First-principles data

- alpha-PbBiVO5, elements: metals: DFT-r2SCAN minimum anti-site pair energy 0.12 eV
- orthorhombic ZrCoSi (space group Pnma), elements: metals: DFT-r2SCAN minimum anti-site pair energy 2.44 eV
- rhombohedral Zr4Co7Sn4 (space group R3m): DFT-r2SCAN (remark: another defect is cheaper) minimum anti-site pair energy 2.57 eV
- Sr5Mg24Si18 (space group Cmmm), elements: metals: DFT (LDA) minimum anti-site pair energy 1.56 eV
- cubic Co2NbIn (space group Fm-3m), elements: metals: DFT-r2SCAN minimum anti-site pair energy 1.39 eV
- ThAgPO (space group R-3m), elements: metals: DFT-r2SCAN minimum anti-site pair energy 3.78 eV
- TiTa2O7 (space group P-1), elements: metals: DFT-HSE06 minimum anti-site pair energy -0.19 eV
- marcasite-type RuSb2 (space group Pnnm), elements: metals: DFT-r2SCAN minimum anti-site pair energy 5.20 eV
- cubic Li15Au4 (space group I-43d): DFT-r2SCAN minimum anti-site pair energy 0.74 eV
- tetragonal Ru3Si (space group P4/mmm): DFT-r2SCAN minimum anti-site pair energy 1.76 eV
- tetragonal Rb2SnTe5 (space group I4/mcm), elements: metals: r2SCAN+rVV10 minimum anti-site pair energy 1.45 eV
- tetragonal Fe2GaB2 (space group I4_1/amd), elements: metals: DFT-r2SCAN minimum anti-site pair energy 2.04 eV
- low-pressure Mg3BN3, elements: metals: DFT-HSE06 minimum anti-site pair energy 2.61 eV
- orthorhombic Pr2SnS5 (space group Pbam), elements: metals: DFT-r2SCAN minimum anti-site pair energy 1.84 eV
- hexagonal KSnAs (space group P6_3mc), elements: metals: DFT-r2SCAN minimum anti-site pair energy 1.17 eV
- cubic MnGa4 (space group Im-3m), elements: metals: DFT-r2SCAN minimum anti-site pair energy 3.84 eV
- B20 RuSi, elements: metals: DFT-r2SCAN minimum anti-site pair energy 2.71 eV
- orthorhombic La3Si4 (space group Immm), elements: metals: DFT-r2SCAN minimum anti-site pair energy 3.89 eV
- TiTcSi (space group P-62m), elements: metals: DFT-r2SCAN minimum anti-site pair energy 2.12 eV
- tetragonal Co3NiGa2 (space group P4/mmm), elements: metals: DFT-r2SCAN minimum anti-site pair energy -0.19 eV
- orthorhombic LaCuTe2 (space group Pnma): r2SCAN+rVV10 (remark: another defect is cheaper) minimum anti-site pair energy 1.32 eV
- rhombohedral ScCuSb (space group R3m): DFT-r2SCAN (remark: another defect is cheaper) minimum anti-site pair energy 3.13 eV
- NaReN2 (space group P63/mmc), elements: metals: DFT-r2SCAN minimum anti-site pair energy 10.90 eV
- tetragonal CuMg30AlO32 (space group P4/mmm): DFT-HSE06 minimum anti-site pair energy 0.12 eV
- orthorhombic Ba2LuGaSe5 (space group Cmc2_1), elements: metals: DFT-r2SCAN minimum anti-site pair energy 1.40 eV
- orthorhombic Ra2InSb2F (space group P2_12_12_1): r2SCAN+rVV10 minimum anti-site pair energy 2.55 eV
- hexagonal La2AgPO2 (space group P6_3/mmc), elements: metals: DFT-r2SCAN (remark: another defect is cheaper) minimum anti-site pair energy 5.67 eV
- orthorhombic MgRuSi (space group Fdd2), elements: metals: DFT-r2SCAN minimum anti-site pair energy -0.36 eV
- IrSiS (space group P21/c), elements: metals: r2SCAN+rVV10 minimum anti-site pair energy 4.33 eV
- orthorhombic Rb2Zn2HfS5 (space group Cmcm), elements: metals: DFT-r2SCAN minimum anti-site pair energy 1.29 eV
- rhombohedral CrRhO3 (space group R-3), elements: metals: DFT-HSE06 minimum anti-site pair energy -0.27 eV
- CsLa2AgSe4 (space group R3m): r2SCAN+rVV10 minimum anti-site pair energy 0.41 eV